Simulation summary

Task: estimate the GGA-PBE result for TaZrN2 [P3m1] (at 6 GPa).
Answer: length of lattice vector a 3.272 Å, c-axis length 5.957 Å, theoretical density 9.027 g/cm^3 and ⟨d$_{NN}$⟩ 2.021 Å

Q: What does PET-OMAD-S (machine-learned potential) give for orthorhombic AsPPbZn [I2$_1$2$_1$2$_1$] (remark: without LO-TO splitting)?
A: The top zone-centre optical mode is 320 1/cm.